monoclinic Mg₄ScAl₃Cr₄S₁₆ in P2/m, No. 10 was studied in HSE06, where its V/N equals 19.1 A^3/atom.
1T-CrTe₂ was studied in r2SCAN+rVV10, where its sliding barrier ΔE_slide equals 5.05 meV/Å^2 and its sliding barrier ΔE_slide (larger value if there are two inequivalent gaps) equals 5.05 meV/Å^2.
Pd15WSe32 in P-1 was studied in r2SCAN, where its bulk modulus B equals 56 GPa.
Cr3Si-type Mo₃Pt was studied in r2SCAN, where its ΔE for the lowest-energy site swap of two unlike atoms equals 0.60 eV.
tetragonal Na₄OBr₂ in I4/mmm, No. 139 was studied in r2SCAN, where its E_form equals -1.64 eV/atom.
Within r2SCAN, without spin-orbit coupling, over all directions, alpha-NaFeO2-type SrHfN₂ in R-3m, No. 166 is found to have an effective mass of electrons of 0.29 m₀.
Within r2SCAN, orthorhombic Ba₄GaSbO₈ in Cmmm, No. 65 is found to have a magnetic moment of 0.00 μB/atom.
monoclinic Zr₄C₃ in C2/m, No. 12 was studied in r2SCAN, where its E_form equals -0.92 eV/atom.
The (10-11) surface of LaYO2 in R-3m was studied in r2SCAN, where its electron work function equals 2.84 eV.
Within r2SCAN+rVV10, tetragonal Sc₄In₂O in I4/mmm, No. 139 is found to have an E_form of -1.28 eV/atom.
The (001) surface of tetragonal La₆Fe₉Al₅ in I4/mcm, No. 140 was studied in RPBE, where its RPBE molecular adsorption energy of N₂ equals -2.72 eV.
monoclinic Tl₂B₂Se₇ in C2/c, No. 15 was studied in r2SCAN, where its shear modulus of elasticity equals 7 GPa and its modulus of elasticity equals 20 GPa.
Within r2SCAN+rVV10, La2AlSb4 in P-4m2 is found to have a bulk modulus B of 60 GPa.
Within r2SCAN, the (201) surface of YIrSi in Pnma is found to have an E_surf of 1.60 J/m^2.
Within r2SCAN+rVV10, orthorhombic Ir₂VTe₂ in Pnma, No. 62 is found to have an E_form of -0.29 eV/atom.
Mg2NiO3 in C2/m was studied in r2SCAN+U, where its calculated minimum direct band gap equals 4.18 eV.
monoclinic RbCrV₂O₇ in P2/c, No. 13 was studied in r2SCAN+rVV10, where its shear modulus of elasticity equals 49 GPa and its modulus of elasticity equals 120 GPa.
The (100) surface of triclinic Na₃CoO₃ in P-1, No. 2 was studied in r2SCAN+U (remark: with the H2O split), where its energy of adsorption of H₂O at a metal or metalloid ion site equals -1.50 eV and its H₂O adsorption energy minus NH₃ adsorption energy on a metal/metalloid cation equals -0.72 eV.
Within RPBE, the (100) surface of cubic TmAuSn in F-43m, No. 216 is found to have a hydrogen adsorption energy calculated with the RPBE functional of -0.109 eV, a ΔE_CO* (RPBE) of -0.68 eV and a RPBE adsorption energy difference ΔE_H − ΔE_CO of 0.57 eV.
orthorhombic Cs₂PtC₂H in Imm2, No. 44 was studied in r2SCAN, where its calculated band gap equals 0.00 eV.
trigonal CsTmW₂O₈ in P-3m1, No. 164 was studied in HSE06, where its E_form equals -2.60 eV/atom.
Within r2SCAN, Pd5Se8 in P-1 is found to have a bulk modulus B of 19 GPa.
Al6C3N2 in R-3m was studied in HSE06, where its calculated band gap equals 0.44 eV.
hexagonal SrTa₄O₁₁ in P6₃22, No. 182 was studied in r2SCAN+rVV10, where its calculated minimum direct band gap equals 4.17 eV.